Calculated properties

## monoclinic Sr2Mg(AsO4)2 (P21/c, no. 14)
DFT-r2SCAN results
density: 4.23 g/cm³
energy above competing phases: 13 meV/atom
cohesive energy: 5.01 eV/atom